First-principles data

1. bare NiSi(010), in the setting Pnma, whose b is the shortest axis versus amorphous SiO2 with 4.1 OH per nm², initial uptake of tricarbonyl(trimethylenemethane)ruthenium after the inhibitor aniline (100 Pa; a layer with a one-molecule gap in each cell wherever it stays), P_prec = 10 Pa: transition-state theory on optB88-vdW//r²SCAN+rVV10 (no better than guessing on published processes) (remark: r2SCAN+rVV10 missed its lab check on sticking probabilities; first steps on ideal surfaces, not a film's selectivity; one patch of a glass that a learned potential made; the limits are for a further step that takes 1 s or no time; the reference surface relaxed to a lower form; the slab has a lower form; this approach missed its lab check on selectivity; uptake on NiSi(010) is rough) lower-bound log₁₀ uptake-rate ratio, NiSi(010)/SiO₂, at 250 °C -3.2, lower-bound log₁₀ uptake-rate ratio, NiSi(010)/SiO₂, at 350 °C -4.9, upper bound of the log10 uptake-rate ratio of NiSi(010) to SiO₂ at 250 °C 0.7, upper bound of the log10 uptake-rate ratio of NiSi(010) to SiO₂ at 350 °C 2.5